Task: estimate the GGA-PBE result for ε-Ag2V4O11 in C2/m.
Answer: minimum first-shell distance around Ag 2.310 Å and maximum distance from Ag to its first-shell neighbors 2.423 Å

Task: estimate the GGA-PBEsol result for Sn2NiCu3Ag2 in Pm.
Answer: minimum first-shell distance around Ag 2.645 Å and maximum distance from Ag to its first-shell neighbors 3.152 Å

Q: What does GGA-PBE give for Ag6STeI2 in C2?
A: The minimum first-shell distance around Ag is 2.548 Å and the maximum distance from Ag to its first-shell neighbors is 3.072 Å.

Q: What does GGA-PBEsol give for Ag2AsO3F in C2/c?
A: The minimum first-shell distance around Ag is 2.293 Å and the maximum distance from Ag to its first-shell neighbors is 2.695 Å.

Task: estimate the GGA-PBE result for Sn2Cu3Ag3 in Pm.
Answer: minimum first-shell distance around Ag 2.740 Å and maximum distance from Ag to its first-shell neighbors 3.116 Å